Relaxed structures from a DFT study of TiCl4 adsorbed on Al-terminated γ-TiAl(110) precovered with 6.6 C2H5 per nm²

They can include metastable forms and reference structures, such as a clean host or a free molecule. Learned potentials proposed many of the starting structures, and made any amorphous part.

A slab (Al48C18Cl4H45Ti37, net moment 0.3 μB), relaxed in rev-vdW-DF2 with the first 48 atoms held:
152
Lattice="12.1905 0 0 -4.0635 11.2331 0 0 0 30" pbc="T T F"
Al 0 1.404 6
Al 4.064 1.404 6
Al 8.127 1.404 6
Al 0 4.212 6
Al 4.064 4.212 6
Al 8.127 4.212 6
Al 0 7.021 6
Al 4.064 7.021 6
Al 8.127 7.021 6
Al 0 9.829 6
Al 4.064 9.829 6
Al 8.127 9.829 6
Ti 2.032 0 7.404
Ti 6.095 0 7.404
Ti 10.159 0 7.404
Ti 2.032 2.808 7.404
Ti 6.095 2.808 7.404
Ti 10.159 2.808 7.404
Ti -2.032 5.617 7.404
Ti 2.032 5.617 7.404
Ti 6.095 5.617 7.404
Ti -2.032 8.425 7.404
Ti 2.032 8.425 7.404
Ti 6.095 8.425 7.404
Al 0 1.404 8.808
Al 4.064 1.404 8.808
Al 8.127 1.404 8.808
Al 0 4.212 8.808
Al 4.064 4.212 8.808
Al 8.127 4.212 8.808
Al 0 7.021 8.808
Al 4.064 7.021 8.808
Al 8.127 7.021 8.808
Al 0 9.829 8.808
Al 4.064 9.829 8.808
Al 8.127 9.829 8.808
Ti 2.032 0 10.212
Ti 6.095 0 10.212
Ti 10.159 0 10.212
Ti 2.032 2.808 10.212
Ti 6.095 2.808 10.212
Ti 10.159 2.808 10.212
Ti -2.032 5.617 10.212
Ti 2.032 5.617 10.212
Ti 6.095 5.617 10.212
Ti -2.032 8.425 10.212
Ti 2.032 8.425 10.212
Ti 6.095 8.425 10.212
Al 0.022 1.447 11.647
Al 8.129 1.375 11.571
Al 0.015 4.233 11.629
Al 4.058 4.198 11.631
Al 8.133 4.222 11.615
Al -0.021 7.011 11.601
Al 8.146 7.038 11.634
Al -0.01 9.822 11.603
Al 8.145 9.826 11.588
Al 4.05 1.391 11.675
Al 4.042 7.017 11.674
Al 4.039 9.823 11.661
Ti 10.189 0.043 12.891
Ti 6.158 2.707 12.947
Ti 10.114 2.84 12.99
Ti 6.157 5.617 12.955
Ti 1.98 8.405 13.049
Ti 6.09 8.445 12.981
Ti 2.006 0.03 13.068
Ti 10.123 5.663 13.099
Ti -2.041 8.413 13.107
Ti 2.014 11.173 13.089
Ti 2.009 2.833 13.192
Ti 2.031 5.585 13.16
Al 8.22 1.364 14.243
Al -0.191 4.193 14.309
Al 4.445 4.182 14.275
Al 0.036 7.022 14.268
Al -0.098 9.842 14.281
Al 8.022 9.842 14.251
Al -0.103 1.359 14.623
Al 7.9 4.163 14.635
Al 4.286 7.03 14.601
Al 4.024 1.433 14.692
H 2.649 8.91 14.87
H 9.643 6.099 15.04
Al 7.148 7.157 15.029
H -2.576 7.937 15.025
C 1.862 9.725 15.031
Al 5.166 9.916 15.008
C -1.883 7.029 15.08
H 2.457 10.696 15.077
H 2.234 3.282 15.236
H 2.331 5.11 15.156
C 1.612 4.238 15.267
C -1.369 7.069 16.544
C 1.362 9.428 16.474
H 5.425 0.711 16.629
C -0.243 1.201 16.638
C 7.88 3.916 16.643
C 3.855 6.824 16.585
C 4.429 1.179 16.672
C 1.136 4.364 16.749
H 3.928 4.632 16.651
H -0.578 6.332 16.741
H 2.765 6.958 16.681
H 1.389 8.346 16.653
H 0.328 9.759 16.672
H 11.158 0.445 16.793
H 7.343 2.958 16.763
H -0.977 8.064 16.794
H 7.442 0.718 16.863
H 9.925 3.201 16.867
H 0.096 4.042 16.92
C 4.698 10.201 16.943
H -2.58 11.114 16.898
H 3.737 0.391 17.007
C 7.475 7.395 16.998
H -0.642 2.121 17.091
H 7.219 4.673 17.091
H 1.218 5.408 17.076
H -3.07 8.855 17.139
H 7.525 9.589 17.054
H 9.136 1.114 17.201
C 4.265 5.513 17.233
H 4.304 7.653 17.151
H 3.911 9.484 17.214
H 1.972 9.922 17.244
H 1.801 1.566 17.3
H 5.356 5.414 17.316
H -2.176 6.853 17.255
C 8.349 0.371 17.39
C 1.036 0.779 17.355
H 1.765 3.761 17.42
C 9.213 3.863 17.383
H 9.688 4.852 17.443
H 8.04 6.553 17.426
H 6.459 7.296 17.424
H 5.243 3.025 17.52
C 8.076 8.726 17.457
H 5.582 9.873 17.518
C 4.485 2.263 17.745
H 3.523 2.779 17.88
H 3.843 5.381 18.245
H 0.868 0.557 18.423
H 9.107 3.496 18.419
H 8.116 0.414 18.469
H 8.067 8.831 18.556
H 4.745 1.826 18.725
Cl 1.38 7.06 19.435
Cl -0.83 9.875 19.421
Cl -2.116 6.606 20.174
Ti -0.389 7.955 20.422
Cl 0.026 8.291 22.547

A slab (Al48C18Cl4H45Ti37, net moment 0.2 μB), relaxed in rev-vdW-DF2 with the first 48 atoms held:
152
Lattice="12.1905 0 0 -4.0635 11.2331 0 0 0 30" pbc="T T F"
Al 0 1.404 6
Al 4.064 1.404 6
Al 8.127 1.404 6
Al 0 4.212 6
Al 4.064 4.212 6
Al 8.127 4.212 6
Al 0 7.021 6
Al 4.064 7.021 6
Al 8.127 7.021 6
Al 0 9.829 6
Al 4.064 9.829 6
Al 8.127 9.829 6
Ti 2.032 0 7.404
Ti 6.095 0 7.404
Ti 10.159 0 7.404
Ti 2.032 2.808 7.404
Ti 6.095 2.808 7.404
Ti 10.159 2.808 7.404
Ti -2.032 5.617 7.404
Ti 2.032 5.617 7.404
Ti 6.095 5.617 7.404
Ti -2.032 8.425 7.404
Ti 2.032 8.425 7.404
Ti 6.095 8.425 7.404
Al 0 1.404 8.808
Al 4.064 1.404 8.808
Al 8.127 1.404 8.808
Al 0 4.212 8.808
Al 4.064 4.212 8.808
Al 8.127 4.212 8.808
Al 0 7.021 8.808
Al 4.064 7.021 8.808
Al 8.127 7.021 8.808
Al 0 9.829 8.808
Al 4.064 9.829 8.808
Al 8.127 9.829 8.808
Ti 2.032 0 10.212
Ti 6.095 0 10.212
Ti 10.159 0 10.212
Ti 2.032 2.808 10.212
Ti 6.095 2.808 10.212
Ti 10.159 2.808 10.212
Ti -2.032 5.617 10.212
Ti 2.032 5.617 10.212
Ti 6.095 5.617 10.212
Ti -2.032 8.425 10.212
Ti 2.032 8.425 10.212
Ti 6.095 8.425 10.212
Al 0.011 1.413 11.61
Al 4.051 1.389 11.639
Al 8.122 1.409 11.607
Al 0.021 4.237 11.628
Al 4.066 4.207 11.587
Al 0.002 7.037 11.589
Al 4.057 7.045 11.642
Al -0.001 9.817 11.593
Al 8.126 9.788 11.581
Al 8.144 4.213 11.708
Al 8.134 6.995 11.682
Al 4.042 9.859 11.669
Ti 10.193 0.038 12.911
Ti 2.031 2.818 12.956
Ti 10.239 2.853 13.034
Ti 6.067 5.569 13.024
Ti 2.066 5.657 12.983
Ti 6.057 8.426 13.011
Ti -2.067 11.173 12.994
Ti 6.019 0.004 13.094
Ti 6.066 2.764 13.055
Ti -1.926 5.613 13.092
Ti -2.018 8.371 13.085
Ti 2.015 8.492 13.084
Al 8.05 9.786 14.24
Al 8.213 1.384 14.257
Al 4.015 4.202 14.262
Al 0.129 7.018 14.275
Al -0.118 9.851 14.283
Al 0.237 1.341 14.606
Al 0.033 4.21 14.646
Al 4.155 6.996 14.643
Al 3.762 1.419 14.67
Al 7.898 4.157 14.698
H -2.606 7.852 14.943
H 2.601 9.025 14.948
H 9.769 6.044 15.045
C -1.83 7.011 15.032
C 1.832 9.869 15.037
H 2.445 10.835 15.033
Al 7.029 7.122 15.09
Al 5.172 9.895 15.053
H 11.102 0.192 16.382
H 9.46 3.158 16.42
C 11.773 1.064 16.497
C 8.766 4.008 16.546
C -1.286 7.203 16.476
C 1.294 9.726 16.491
H 1.417 3.467 16.579
C 0.689 4.299 16.587
H 9.436 4.88 16.625
H 1.326 5.204 16.602
H -0.297 6.742 16.65
C 3.812 6.755 16.64
H 0.23 10.01 16.612
C 3.814 1.556 16.68
H 11.093 1.901 16.72
H 3.626 4.566 16.717
H -1.196 8.272 16.707
H 5.521 2.901 16.834
H 2.735 6.955 16.78
H 1.385 8.685 16.829
H 7.995 0.926 16.863
H 3.036 2.309 16.9
H 8.949 8.95 16.931
C 7.496 7.295 17.03
C 4.643 10.079 16.98
H 3.444 0.626 17.141
H 5.237 5.172 17.148
H 3.709 9.509 17.092
H 5.913 1.222 17.172
C 4.161 5.391 17.229
H -1.958 6.757 17.225
H 4.338 7.535 17.21
H 1.836 10.375 17.194
C 5.134 1.985 17.304
H 8.172 6.478 17.32
H 1.262 0.009 17.416
H 7.328 9.452 17.397
C 8.059 8.639 17.502
C 8.53 0.252 17.56
H 6.551 7.082 17.563
H 5.375 9.513 17.581
C 0.548 0.812 17.651
H 9.493 0.733 17.774
H 1.138 1.703 17.901
H 7.501 2.861 17.916
H -0.793 3.353 17.917
C 7.99 3.84 17.855
C -0.136 4.231 17.876
H 7.208 4.601 17.991
H -0.778 5.11 18.017
H 3.884 5.309 18.296
H 5.047 2.179 18.388
H 7.947 0.241 18.495
H 0.012 0.511 18.57
H 8.36 8.615 18.563
H 8.67 3.916 18.723
H 0.526 4.182 18.758
Cl 1.365 7.151 19.406
Cl -1.057 9.785 19.38
Ti 0.651 8.934 20.489
Cl 2.261 10.429 20.553
Cl 0.025 8.381 22.512

A slab (Al48C18Cl4H45Ti37), relaxed in rev-vdW-DF2 with the first 48 atoms held:
152
Lattice="12.1905 0 0 -4.0635 11.2331 0 0 0 30" pbc="T T F"
Al 0 1.404 6
Al 4.064 1.404 6
Al 8.127 1.404 6
Al 0 4.212 6
Al 4.064 4.212 6
Al 8.127 4.212 6
Al 0 7.021 6
Al 4.064 7.021 6
Al 8.127 7.021 6
Al 0 9.829 6
Al 4.064 9.829 6
Al 8.127 9.829 6
Ti 2.032 0 7.404
Ti 6.095 0 7.404
Ti 10.159 0 7.404
Ti 2.032 2.808 7.404
Ti 6.095 2.808 7.404
Ti 10.159 2.808 7.404
Ti -2.032 5.617 7.404
Ti 2.032 5.617 7.404
Ti 6.095 5.617 7.404
Ti -2.032 8.425 7.404
Ti 2.032 8.425 7.404
Ti 6.095 8.425 7.404
Al 0 1.404 8.808
Al 4.064 1.404 8.808
Al 8.127 1.404 8.808
Al 0 4.212 8.808
Al 4.064 4.212 8.808
Al 8.127 4.212 8.808
Al 0 7.021 8.808
Al 4.064 7.021 8.808
Al 8.127 7.021 8.808
Al 0 9.829 8.808
Al 4.064 9.829 8.808
Al 8.127 9.829 8.808
Ti 2.032 0 10.212
Ti 6.095 0 10.212
Ti 10.159 0 10.212
Ti 2.032 2.808 10.212
Ti 6.095 2.808 10.212
Ti 10.159 2.808 10.212
Ti -2.032 5.617 10.212
Ti 2.032 5.617 10.212
Ti 6.095 5.617 10.212
Ti -2.032 8.425 10.212
Ti 2.032 8.425 10.212
Ti 6.095 8.425 10.212
Al 4.036 1.397 11.627
Al 8.113 1.385 11.603
Al 0.013 4.21 11.646
Al 4.063 4.186 11.618
Al 8.092 4.202 11.587
Al 0.008 6.99 11.577
Al -0.005 9.824 11.587
Al 8.149 9.82 11.63
Al 0.028 1.392 11.672
Al 8.127 7.021 11.672
Al 4.069 7.067 11.675
Al 4.059 9.846 11.687
Ti 10.193 0.065 13.023
Ti 2.039 2.819 13.022
Ti 10.128 2.799 12.958
Ti 2.105 5.578 13.029
Ti 6.076 5.599 12.999
Ti 10.147 5.563 12.955
Ti 1.979 8.438 12.978
Ti 1.97 11.224 13.033
Ti 6.046 2.764 13.139
Ti -1.965 8.342 13.052
Ti 6.115 8.461 13.112
Ti -1.985 11.184 13.11
Al 0.12 6.889 14.235
Al 8.135 1.406 14.302
H -1.023 3.704 14.299
Al 8.045 4.242 14.296
Al -0.046 9.788 14.283
Al 8.174 9.791 14.272
Al 4.122 4.231 14.402
Al 3.959 1.397 14.453
Al 4.189 7.12 14.597
H 9.54 6.027 14.763
H 2.686 8.925 14.754
H 10.934 0.692 14.851
C 10.302 1.644 14.863
C 1.935 9.77 14.937
H 2.585 10.699 14.86
H 0.104 2.496 15.008
C -1.828 6.805 14.975
H -2.39 7.793 15.018
C -0.952 2.818 15.055
Al 7.045 6.94 15.17
Al 5.635 9.627 15.398
Al 1.482 4.832 15.483
H 9.73 1.559 15.803
Ti 6.171 2.716 15.884
H -1.147 3.336 16.005
Al -2.168 11.172 16.008
H 2.324 7.419 16.252
C -1.484 6.442 16.44
C 3.326 7.016 16.442
H -0.914 8.95 16.448
H -1.342 5.359 16.511
H 3.177 5.929 16.518
C 1.66 9.671 16.453
Cl 8.237 3.98 16.591
Cl 7.559 0.946 16.669
H 1.094 8.766 16.71
Cl 5.002 4.496 16.818
H -0.565 6.919 16.816
H 1.092 10.534 16.809
H -0.137 1.246 16.9
Cl 4.257 1.48 16.856
H 10.205 0.261 17.018
H 1.319 2.229 16.953
H 2.598 9.646 17.023
H -2.294 6.721 17.126
C 7.35 7.332 17.123
H 8.136 8.108 17.108
C -1.527 9.598 17.099
C 0.925 1.227 17.182
H -2.479 9.031 17.162
H 7.256 10.164 17.172
C 6.175 10.41 17.195
H 6.426 7.921 17.268
C 1.295 4.674 17.499
H 2.166 4.042 17.76
H 1.584 5.687 17.828
C 3.837 7.487 17.794
H 4.133 8.541 17.773
H -0.443 3.364 17.954
H 4.709 6.908 18.126
C 0.084 4.247 18.343
H -0.649 5.059 18.442
H 8.498 5.965 18.418
C 7.525 6.472 18.378
H 6.757 5.691 18.46
C -0.902 9.64 18.5
H 3.065 7.388 18.58
C 5.667 10.181 18.621
H -0.12 10.407 18.602
C 1.037 0.943 18.683
H 4.596 10.416 18.724
H -0.442 8.67 18.767
H -3.395 11.168 18.931
H 2.077 1.005 19.037
H 5.819 9.148 18.967
H 0.445 1.653 19.285
H 7.453 7.104 19.281
H -1.656 9.854 19.267
H 6.206 10.838 19.324
H 0.406 3.994 19.365

A slab (Al48C18Cl4H45Ti37, net moment 0.2 μB), relaxed in rev-vdW-DF2 with the first 48 atoms held:
152
Lattice="12.1905 0 0 -4.0635 11.2331 0 0 0 30" pbc="T T F"
Al 0 1.404 6
Al 4.064 1.404 6
Al 8.127 1.404 6
Al 0 4.212 6
Al 4.064 4.212 6
Al 8.127 4.212 6
Al 0 7.021 6
Al 4.064 7.021 6
Al 8.127 7.021 6
Al 0 9.829 6
Al 4.064 9.829 6
Al 8.127 9.829 6
Ti 2.032 0 7.404
Ti 6.095 0 7.404
Ti 10.159 0 7.404
Ti 2.032 2.808 7.404
Ti 6.095 2.808 7.404
Ti 10.159 2.808 7.404
Ti -2.032 5.617 7.404
Ti 2.032 5.617 7.404
Ti 6.095 5.617 7.404
Ti -2.032 8.425 7.404
Ti 2.032 8.425 7.404
Ti 6.095 8.425 7.404
Al 0 1.404 8.808
Al 4.064 1.404 8.808
Al 8.127 1.404 8.808
Al 0 4.212 8.808
Al 4.064 4.212 8.808
Al 8.127 4.212 8.808
Al 0 7.021 8.808
Al 4.064 7.021 8.808
Al 8.127 7.021 8.808
Al 0 9.829 8.808
Al 4.064 9.829 8.808
Al 8.127 9.829 8.808
Ti 2.032 0 10.212
Ti 6.095 0 10.212
Ti 10.159 0 10.212
Ti 2.032 2.808 10.212
Ti 6.095 2.808 10.212
Ti 10.159 2.808 10.212
Ti -2.032 5.617 10.212
Ti 2.032 5.617 10.212
Ti 6.095 5.617 10.212
Ti -2.032 8.425 10.212
Ti 2.032 8.425 10.212
Ti 6.095 8.425 10.212
Al 0.013 1.412 11.616
Al 4.048 1.384 11.632
Al 8.126 1.404 11.604
Al 0.019 4.237 11.633
Al 4.062 4.207 11.582
Al -0.001 7.032 11.591
Al 4.056 7.048 11.636
Al 0.001 9.814 11.594
Al 8.136 9.788 11.584
Al 8.128 4.216 11.691
Al 8.139 6.998 11.681
Al 4.041 9.856 11.666
Ti 10.196 0.028 12.9
Ti 6.036 2.748 13.018
Ti 2.024 2.812 12.96
Ti 10.221 2.85 13.047
Ti 6.046 5.592 12.975
Ti 2.068 5.655 12.983
Ti 6.059 8.436 13.023
Ti -2.053 11.177 13.003
Ti -1.942 5.595 13.117
Ti -2.01 8.367 13.094
Ti 2.017 8.483 13.085
Ti 1.962 11.23 13.102
Al 8.245 1.366 14.249
Al 8.066 9.803 14.241
Al 4.047 4.202 14.256
Al 0.126 7.013 14.276
Al -0.11 9.846 14.289
Al 8.084 4.123 14.528
Al 0.266 1.334 14.623
Al 0.07 4.206 14.646
Al 3.879 1.441 14.672
Al 4.155 6.974 14.662
H 2.608 8.997 14.942
C -1.831 7.001 15.037
H -2.608 7.84 14.954
C 1.843 9.847 15.032
H 2.459 10.81 15.034
H 9.761 6.026 15.052
Al 6.99 7.268 15.132
Al 5.179 9.916 15.066
H 10.993 0.323 16.377
C 11.722 1.146 16.498
H 7.031 3.102 16.526
H 1.53 3.486 16.501
C 7.664 4.005 16.501
H 1.449 5.221 16.49
C -1.282 7.175 16.481
C 1.299 9.699 16.483
C 0.808 4.322 16.551
H -0.271 6.75 16.633
H 0.229 9.962 16.599
C 3.705 1.453 16.686
H 11.099 2.038 16.676
H 3.674 4.551 16.728
C 3.789 6.753 16.661
H -1.23 8.241 16.74
H 6.994 4.83 16.78
H 2.711 6.976 16.758
H 1.406 8.662 16.828
H 2.891 2.178 16.856
H 3.265 0.481 16.968
H 7.894 0.884 16.975
H -3.234 8.994 16.956
C 4.633 10.066 16.993
C 7.51 7.338 17.062
H 3.713 9.47 17.077
H 9.465 3.022 17.227
H -1.925 6.678 17.221
H 4.308 7.537 17.231
H 1.823 10.36 17.187
C 4.089 5.402 17.305
H 8.208 6.524 17.304
H 5.776 1.201 17.377
H 5.17 5.224 17.396
H 1.1 0 17.509
H 5.167 2.85 17.501
C 8.819 3.873 17.483
H 9.466 4.762 17.49
C 8.076 8.678 17.54
H 7.345 9.493 17.458
C 8.478 0.209 17.627
C 4.878 1.796 17.6
H 6.588 7.098 17.625
H 5.373 9.497 17.582
C 0.436 0.856 17.693
H 9.428 0.72 17.834
H 1.078 1.71 17.945
C 0.102 4.293 17.906
H -0.544 3.417 18.034
H -0.523 5.177 18.082
H 3.653 5.317 18.317
H 8.468 3.721 18.52
H 7.928 0.137 18.582
H -0.155 0.62 18.597
H 8.397 8.638 18.595
H 4.631 1.623 18.663
H 0.844 4.27 18.724
Cl -0.912 10.05 19.426
Cl 1.472 7.393 19.475
Cl -1.979 6.731 20.235
Ti -0.338 8.185 20.456
Cl 0.06 8.581 22.572

A slab (Al48C18Cl4H45Ti37), relaxed in rev-vdW-DF2 with the first 48 atoms held:
152
Lattice="12.1905 0 0 -4.0635 11.2331 0 0 0 30" pbc="T T F"
Al 0 1.404 6
Al 4.064 1.404 6
Al 8.127 1.404 6
Al 0 4.212 6
Al 4.064 4.212 6
Al 8.127 4.212 6
Al 0 7.021 6
Al 4.064 7.021 6
Al 8.127 7.021 6
Al 0 9.829 6
Al 4.064 9.829 6
Al 8.127 9.829 6
Ti 2.032 0 7.404
Ti 6.095 0 7.404
Ti 10.159 0 7.404
Ti 2.032 2.808 7.404
Ti 6.095 2.808 7.404
Ti 10.159 2.808 7.404
Ti -2.032 5.617 7.404
Ti 2.032 5.617 7.404
Ti 6.095 5.617 7.404
Ti -2.032 8.425 7.404
Ti 2.032 8.425 7.404
Ti 6.095 8.425 7.404
Al 0 1.404 8.808
Al 4.064 1.404 8.808
Al 8.127 1.404 8.808
Al 0 4.212 8.808
Al 4.064 4.212 8.808
Al 8.127 4.212 8.808
Al 0 7.021 8.808
Al 4.064 7.021 8.808
Al 8.127 7.021 8.808
Al 0 9.829 8.808
Al 4.064 9.829 8.808
Al 8.127 9.829 8.808
Ti 2.032 0 10.212
Ti 6.095 0 10.212
Ti 10.159 0 10.212
Ti 2.032 2.808 10.212
Ti 6.095 2.808 10.212
Ti 10.159 2.808 10.212
Ti -2.032 5.617 10.212
Ti 2.032 5.617 10.212
Ti 6.095 5.617 10.212
Ti -2.032 8.425 10.212
Ti 2.032 8.425 10.212
Ti 6.095 8.425 10.212
Al 0.013 1.41 11.648
Al 4.043 1.406 11.594
Al 8.119 1.355 11.615
Al 4.07 4.197 11.6
Al 8.087 4.181 11.577
Al 0.003 6.972 11.57
Al 8.134 7.002 11.649
Al -0.018 9.812 11.558
Al 0.01 4.192 11.651
Al 4.079 7.098 11.695
Al 4.076 9.846 11.742
Al 8.164 9.814 11.659
Ti 10.129 5.49 12.918
Ti 10.086 2.755 13.002
Ti 2.122 5.59 12.989
Ti 6.08 5.637 12.982
Ti -1.982 8.279 13.007
Ti 1.92 8.432 12.994
Ti -2.015 11.223 13.004
Ti 1.916 11.195 13.042
Ti 10.271 0.049 13.117
Ti 2.023 2.811 13.064
Ti 6.041 2.759 13.101
Ti 6.232 8.477 13.176
Al 0.117 6.814 14.23
Al -0.164 9.783 14.244
Al 8.07 1.367 14.302
Al 7.966 4.236 14.274
Al 4.125 4.26 14.341
Al 4.015 1.394 14.356
H 10.587 3.837 14.476
Al 4.199 7.183 14.629
H 9.609 5.834 14.736
Al 8.443 9.69 14.775
C -1.822 6.685 14.93
H -2.487 7.607 14.882
H 2.547 8.919 14.855
H 10.901 0.762 14.974
C 10.158 1.629 14.984
H -0.2 2.835 14.987
C 1.784 9.751 14.973
H 2.42 10.685 14.97
C 10.897 2.925 15.17
Al 7.034 6.903 15.203
Al 1.44 1.284 15.335
Al 1.453 4.495 15.318
Al 5.638 9.614 15.41
Ti 6.075 2.75 15.842
H 9.587 1.442 15.912
H 10.707 3.393 16.145
H 2.208 7.498 16.167
H -1.803 8.913 16.163
H 2.971 5.98 16.279
C -1.56 6.445 16.435
C 3.171 7.049 16.43
C 1.284 9.623 16.44
Cl 8.142 3.977 16.573
H -1.085 5.469 16.576
H 0.745 8.678 16.604
C -2.608 9.556 16.557
H -2.119 10.546 16.556
Cl 7.316 0.978 16.697
Cl 4.094 1.498 16.739
H 0.614 10.447 16.719
Cl 4.859 4.503 16.754
H -0.894 7.198 16.882
H 9.692 6.445 17.007
H -0.06 0.332 17.052
C 0.592 1.214 17.165
H -0.099 2.065 17.246
C 6.942 7.088 17.189
H 5.837 7.154 17.172
H 2.122 9.649 17.152
C 1.426 4.298 17.326
H 7.271 8.129 17.31
H 4.139 10.007 17.346
C 5.238 9.961 17.349
H 1.87 3.296 17.418
H 2.234 4.963 17.662
H 9.831 0.837 17.834
H 5.47 8.998 17.82
C 3.41 7.244 17.927
C -2.883 9.165 18.008
H -0.645 3.917 18.052
H 9.108 8.096 18.121
H 3.497 8.296 18.218
C 0.281 4.444 18.334
H 4.307 6.729 18.299
C 5.781 11.062 18.27
C 7.32 6.302 18.443
H 8.456 9.703 18.448
H 2.134 0.31 18.461
C 1.363 1.091 18.485
H 6.785 5.346 18.504
H 0.016 5.499 18.495
H 8.394 6.069 18.514
H 2.556 6.832 18.497
H -2.006 9.388 18.642
H 6.817 10.855 18.568
H 1.875 2.024 18.757
H 5.186 11.113 19.198
H 0.677 0.848 19.315
H 0.578 4.038 19.317
H 7.06 6.882 19.346

A slab (Al48C18Cl4H45Ti37), relaxed in rev-vdW-DF2 with the first 48 atoms held:
152
Lattice="12.1905 0 0 -4.0635 11.2331 0 0 0 27.5" pbc="T T F"
Al 0 1.404 6
Al 4.064 1.404 6
Al 8.127 1.404 6
Al 0 4.212 6
Al 4.064 4.212 6
Al 8.127 4.212 6
Al 0 7.021 6
Al 4.064 7.021 6
Al 8.127 7.021 6
Al 0 9.829 6
Al 4.064 9.829 6
Al 8.127 9.829 6
Ti 2.032 0 7.404
Ti 6.095 0 7.404
Ti 10.159 0 7.404
Ti 2.032 2.808 7.404
Ti 6.095 2.808 7.404
Ti 10.159 2.808 7.404
Ti -2.032 5.617 7.404
Ti 2.032 5.617 7.404
Ti 6.095 5.617 7.404
Ti -2.032 8.425 7.404
Ti 2.032 8.425 7.404
Ti 6.095 8.425 7.404
Al 0 1.404 8.808
Al 4.064 1.404 8.808
Al 8.127 1.404 8.808
Al 0 4.212 8.808
Al 4.064 4.212 8.808
Al 8.127 4.212 8.808
Al 0 7.021 8.808
Al 4.064 7.021 8.808
Al 8.127 7.021 8.808
Al 0 9.829 8.808
Al 4.064 9.829 8.808
Al 8.127 9.829 8.808
Ti 2.032 0 10.212
Ti 6.095 0 10.212
Ti 10.159 0 10.212
Ti 2.032 2.808 10.212
Ti 6.095 2.808 10.212
Ti 10.159 2.808 10.212
Ti -2.032 5.617 10.212
Ti 2.032 5.617 10.212
Ti 6.095 5.617 10.212
Ti -2.032 8.425 10.212
Ti 2.032 8.425 10.212
Ti 6.095 8.425 10.212
Al 4.067 1.396 11.606
Al 8.135 1.376 11.575
Al 4.067 4.198 11.6
Al 8.13 4.259 11.639
Al -0.013 7.012 11.566
Al 0.004 9.841 11.573
Al 8.119 9.829 11.645
Al -0.001 1.409 11.671
Al 0.002 4.201 11.677
Al 4.047 7.024 11.662
Al 8.129 7.039 11.67
Al 4.047 9.804 11.671
Ti 10.14 0.008 12.985
Ti 6.193 2.787 12.963
Ti 10.12 2.848 12.997
Ti 2.043 5.588 13.011
Ti 6.067 5.622 13.01
Ti -1.976 8.445 13.009
Ti 1.941 8.408 13.049
Ti 2.045 0.024 13.057
Ti 2.05 2.782 13.067
Ti -2.016 5.652 13.055
Ti 6.048 8.381 13.103
Ti 2.053 11.181 13.067
Al 8.193 1.374 14.233
Al 0.013 6.986 14.237
Al 4.273 1.447 14.263
Al 4.13 4.159 14.266
Al -0.099 9.856 14.268
Al 7.946 9.866 14.407
Al 8.047 4.141 14.601
Al -0.364 4.174 14.733
Al 4.075 6.901 14.662
H -2.707 7.999 14.798
H 9.478 6.204 14.883
C -1.999 7.099 14.898
H 2.585 8.847 14.907
C 1.851 9.715 15.003
Cl 1.53 1.403 15.146
Al 5.122 9.933 15.106
H 2.497 10.647 15.052
Al 10.971 1.315 15.165
Al 6.774 7.391 15.37
H 1.573 5.005 16.041
C -1.473 7.193 16.349
C 0.739 4.406 16.44
H -0.365 7.18 16.43
C 1.216 9.523 16.41
H 0.106 9.613 16.448
H 4.421 0.701 16.494
H 3.646 2.328 16.563
H 7.808 2.765 16.649
H 1.177 3.403 16.571
C 7.829 3.871 16.605
C 3.514 6.592 16.622
H 2.413 6.682 16.611
Cl -3.414 10.082 16.658
H 7.064 0.484 16.813
H 6.794 4.166 16.846
H 3.432 4.405 16.758
H -1.787 8.133 16.821
H 1.425 8.511 16.784
H -1.815 6.347 16.954
H 3.605 9.207 16.985
C 4.365 10.001 16.966
C 10.863 1.676 17.14
H 9.88 2.18 17.108
H 1.577 10.252 17.143
C 3.947 1.448 17.171
H -0.627 2.498 17.347
H 9.858 4.237 17.317
H 4.984 5.092 17.269
C 3.899 5.263 17.273
H 3.868 7.412 17.262
C 6.773 7.109 17.357
C 7.805 0.053 17.51
H 6.774 6.017 17.469
C 8.819 4.398 17.638
H 5.727 7.398 17.561
Ti 2.116 0.568 17.652
H 8.544 0.839 17.691
H 5.147 9.629 17.65
C 0.381 4.933 17.835
H 8.696 5.473 17.811
H 5.837 2.278 17.881
H 0.177 6.01 17.859
H 6.294 11.005 18.145
C 10.868 0.718 18.338
C 4.896 1.867 18.286
H -0.488 4.425 18.28
H 3.567 5.204 18.325
H 8.717 7.638 18.288
H 1.226 4.767 18.522
C 7.636 7.725 18.466
H 3.22 11.115 18.468
H 8.706 3.902 18.619
H 7.424 8.793 18.602
H 11.878 0.448 18.666
H 5.148 1.019 18.939
H 4.432 2.643 18.911
Cl -1.05 10.206 18.932
Cl 1.615 2.114 19.142
H 10.396 1.191 19.218
H 7.425 7.226 19.427
